sinoite (disilicon dinitride oxide), manganese-for-silicon substitution (Mn_Si), charge -1, spin 2, about C1 symmetry, nucleus: N with 2 Si at 1.67 Å and 1 Mn at 1.96 Å, 1.96 Å from the atom with the most spin / r²SCAN on HSE06 geometries (remark: in a test radical the isotropic part was over 25% off the all-electron value) / ¹⁴N isotropic hyperfine coupling constant 4.81 MHz / dipolar hyperfine coupling T of ¹⁴N (A∥ = A_iso + 2T) 0.60 MHz
S-decorated O vacancy near the interface of amorphous Al2O3 on amorphous InGa3Zn2O8, 0.7 Å into the amorphous Al2O3 from interface 1 / TASK (remark: one site in one model; the passivant doesn't stay bonded at the defect; the defect moves or rebonds away from this site; includes a wider rearrangement of the stack; an unsure charge correction; its depth differs with its charge; the same calculation in HSE06 missed its lab check) / trap energy E_T − E_V for the +6/+2 transition, with respect to the a-InGa3Zn2O8 valence band 0.66 eV
gallium(III) arsenide, tellurium-boron pair (Te_As–B_Ga), charge +1, C3v symmetry / PBEsol at r²SCAN's lattice / ⟨d(B–As)⟩ (defect B, 3 neighbors, 64-site cell, 1 k-point) 2.143 Å
an extra F atom in amorphous Ta4N, in one cell, at the highest saddle of the easiest endless path, with nearby atoms Ta 2.15, Ta 2.17, Ta 2.23, Ta 2.30 Å away, without zero-point energy / PBEsol on rescaled r²SCAN geometries (remark: not checked against measurements; for H in metallic glasses such barriers are mostly above the measured ones; a learned potential made the glass) / permeation activation energy E_P per atom with respect to F2 gas -1.06 eV
complex of the products In(N(CH3)2)Cl2 and Al(N(CH3)2)2Cl formed in the gas-phase ligand exchange of InCl3 with Al(N(CH3)2)3, singlet / ωB97X-D3(BJ) / entropy relative to the separated reactants at 298 K and 1 bar -200.0 J/(mol K) / length of the additional In-N bond between the two reactants 2.17 Å / Mayer bond order for the additional inter-reactant In-N bond 0.53 / Hirshfeld partial charge summed over the first reactant's atoms -0.20 e
(100) surface of Si0.5Ge0.5 in the 2×1 reconstruction with one H at each end of every dimer, etch step (*Si)2Si(OH)2 + H2O(g) + H2O(g) → (*Si)Si(OH)3 + *SiH + H2O(g) (H2O breaking the Si-Si back bond, with a second H2O as the proton's relay; once the site has reacted with 1 H2O), at the Si that starts bonded to O at 1.64, O at 1.65, Si at 2.36 and Si at 2.36 Å, whose 2.36 Å bond breaks, 1.22 nm² cell / rev-vdW-DF2//r²SCAN+rVV10 (remark: r2SCAN+rVV10 missed its lab check on barriers; one random arrangement of the alloy) / E_a (from the adsorbed state) 1.49 eV / E(TS) − E(separated reactants) 0.44 eV / reverse barrier from the adsorbed products 1.43 eV
MFM capacitor at V = 0 (film: Pca21 Hf0.5Zr0.5O2 (001), both electrodes: ZrB2 (0001) with Zr termination), 8 cation planes thick, ordered alloy, AlB2-type ZrB2 strained to fit the film, abrupt single-domain model, polarization counted from cubic fluorite / RPBE on r²SCAN+rVV10 geometries (remark: not checked against measurements; the film became distorted at an interface) / out-of-plane E-field in the film (negative if depolarizing) -3.8 MV/cm
aluminum nitride, nitrogen-nitrogen pair (N_i–N_i), charge +2, Cs symmetry, local vibrational mode: the 4th highest of 4, mostly of atoms other than the defect's N and N, in a phonon gap / r2SCAN meta-GGA (remark: its lab check passed, but had no case like this) / harmonic vibrational frequency 595 cm^-1
bare TiN(100) modified by 3:1 Cl-for-N replacement (2.8/nm²), recoil ejection of N from the surface, kick along the outward normal to the N atom, which has 4 N-Ti bonds to the surface and lies 2.65 Å below the highest atom, 0.71 nm² cell at 0 K, one trajectory after a recoil of 11.79 eV / r²SCAN molecular dynamics / change in potential energy ΔU at t = 66.49 fs 10.22 eV / change in potential energy ΔU at t = 122 fs 10.74 eV / change in potential energy ΔU at t = 144.46 fs 10.11 eV / change in potential energy ΔU at t = 160.36 fs 9.34 eV / change in potential energy ΔU at t = 174.63 fs 9.53 eV
YAG (yttrium aluminum garnet) (Ia-3d, no. 230), arsenic-for-yttrium substitution (As_Y) / HSE06 hybrid DFT / nearest-neighbour As–O distance, charge state -2 2.11 Å / magnitude of the As displacement from its lattice site for defect charge -2 0.92 Å
the reaction CH3F* → CH3* + F* on Si/Ti-terminated C54-TiSi2(131) (axes a < b < c) / harmonic transition-state theory on RPBE//rev-vdW-DF2 (remark: a structure isn't fully relaxed) / log10 k_f(200 °C) in s⁻¹ 10.0 / log10 k_f(300 °C) in s⁻¹ 10.7 / log10 k_f(400 °C) in s⁻¹ 11.2 / 300 °C reverse rate constant per site at unit coverages, log10(k/s⁻¹) -7.3 / log10 of the reactive sticking probability at 300 °C -1.9
silicon carbide (P63mc, no. 186), wurtzite structure, in tension along [2-1-10], other stresses relaxed / r2SCAN meta-GGA (remark: on a k-mesh that may miss the band edges) / calculated E_g at 27.5% strain in tension 0.00 eV / calculated E_g at 30% strain in tension 0.00 eV / calculated E_g at 32.5% strain in tension 0.00 eV / calculated E_g at 35% strain in tension 0.00 eV